Crystal; Symmetry; System; Theory; Remark; Result
CsTaCl2F4; P42/mcm; -; r2SCAN; -; "5p-projected electron count per Cs site in the occupied bands 6.0; centre of gravity of the occupied Cs 5p states with respect to the top of the valence band -5.14 eV; 5d-projected electron count per Ta site in the occupied bands 2.2; centre of gravity of the occupied Ta 5d states with respect to the top of the valence band -3.59 eV; 3p-projected electron count per Cl site in the occupied bands 5.4; centre of gravity of the occupied Cl 3p states with respect to the top of the valence band -0.66 eV"
AgGeBO4; I-4; -; r2SCAN shifted to the HSE06 gap; -; "direct absorption onset at α = 1 μm⁻¹ 4.47 eV; calculated absorption onset relative to the band gap 0.85 eV; direct absorption onset at α = 10 μm⁻¹ 6.02 eV; α_direct at λ = 589 nm 0.00 per μm; ideal solar cell efficiency for a 0.5 μm thick absorber with direct absorption only 0.0 %"
Cs3GeS3; C2/m; -; r2SCAN+rVV10; -; "m* of holes at 4° from the normal to (001) 1.4 mₑ; effective hole mass parallel to b 1.4 mₑ; mh* (4° from a) 3.5 mₑ"
Sr2AgP; Cmcm; -; r2SCAN+rVV10; -; "first-neighbor distance r(Sr–P) 2.95 Å; dNN(Ag–Ag) 3.23 Å"
Fe10GaAl5; I422; -; r2SCAN; -; "dNN(Fe–Fe) 2.33 Å; first-neighbor distance r(Ga–Al) 2.33 Å; first-neighbor distance r(Fe–Al) 2.42 Å"
LiY5Se8; F-43m; -; r2SCAN+rVV10; -; "energy above hull (E_hull) 66 meV atom⁻¹; E_coh 5.27 eV per atom; theoretical density 4.46 g cm⁻³"
Sr2AgAu3Bi4; P-4m2; -; r2SCAN+rVV10; -; "6p-projected electron count per Bi site in the occupied bands 3.8; barycentre of the filled part of the Bi 6p band referenced to the Fermi energy -3.19 eV"
CrAu7; Fm-3m; -; r2SCAN; -; electronic density of states N(EF) with SO coupling 0.26 per eV per atom
TmI3; C2/m; -; HSE06; 4f levels left out; "calculated direct band gap 3.64 eV; calculated band gap with SOC 3.32 eV; calculated spin-orbit-corrected direct band-gap energy 3.50 eV"
CsAsF6; R-3; -; r2SCAN shifted to the HSE06 gap; -; "index of refraction at 589 nm for light polarized perpendicular to the c-axis 1.43; c-axis refractive index at 589 nm 1.44"
CaLaPdPt; F-43m; -; r2SCAN; -; "5d-projected electron count per Pt site in the occupied bands 9.2; barycentre of the filled part of the Pt 5d band referenced to the Fermi energy -3.18 eV"
FeAl2S4; I-4; -; r2SCAN shifted to the HSE06 gap; -; "index of refraction at 589 nm for light polarized perpendicular to the c-axis 2.11; c-axis refractive index at 589 nm 2.12"
RuPdIn2; P4/mmm; Ru-99 Moessbauer spectrometry; r2SCAN; -; "ruthenium isomer shift referenced to metallic ruthenium -0.81 mm/s; Ru Mössbauer quadrupole coupling constant e²qQ 0.16 mm/s; electric field gradient (EFG) Vzz at ruthenium nuclei 2.06 ×10²¹ V/m²; EFG asymmetry (Ru) 0.00"
monoclinic Pt3Si; -; -; r2SCAN; -; first-neighbor distance r(Pt–Si) 2.34 Å
ordered Hf0.2Ti0.8Se2; P-3m1; -; r2SCAN+rVV10; -; "CIE 1976 lightness 69; CIELAB red-green coordinate a* 3; b* value 14; C* 14"
MgZr2Rh5B2; P4/mbm; -; r2SCAN; -; ρλ figure of merit along the worst transport axis 213 ×10⁻¹⁶ Ω m²
CsGdHgTe3; Cmcm; -; r2SCAN+rVV10; -; "energy above hull (E_hull) 0.0 meV atom⁻¹; E_coh 3.40 eV per atom; theoretical density 6.54 g cm⁻³; formation energy with SOC -1.188 eV per atom"
Ag2BiMnS4; Pmn2_1; -; r2SCAN; -; electronic density of states N(EF) with SO coupling 0.29 per eV per atom
Ag2SbO4; P4_122; -; r2SCAN; -; "valence-band hole effective mass within the ab plane 1.9 mₑ; c-axis hole effective mass 18 mₑ"
NaCuCl3; P-1; -; r2SCAN+U+rVV10; -; ΔHf -1.25 eV per atom
Y3Rh2Cu; P-3m1; -; r2SCAN; -; "volume-normalized absorption cross section of a small nanosphere in water (400–700 nm) 25 μm²/μm³; volume-normalized absorption cross section of a small nanosphere in water (700–1350 nm) 6.5 μm²/μm³"
BaCa2Ga2Ge2; Immm; -; r2SCAN; -; "first-neighbor distance r(Ga–Ge) 2.54 Å; first-neighbor distance r(Ca–Ge) 3.08 Å; first-neighbor distance r(Ba–Ga) 3.43 Å"
CaZn; Pnma; -; r2SCAN; -; "Zn quadrupolar coupling constant CQ (absolute value) 11.1 MHz; highest-frequency Zn NQR line 3.17 MHz"
Zr5Mo; P4/mmm; -; r2SCAN; -; calculated energy band gap 0.00 eV